Calculated properties

GaBa$_3$O (space group Pm$\bar{3}$m, no. 221) by SevenNet-l3i5 (machine-learned potential) -> highest Gamma-point phonon wavenumber of the calculated cell 231.3 cm⁻¹
Nb$_2$HfSrO$_8$ (space group C2/m, no. 12) by HSE -> highest Gamma-point phonon wavenumber of the calculated cell 940.9 cm⁻¹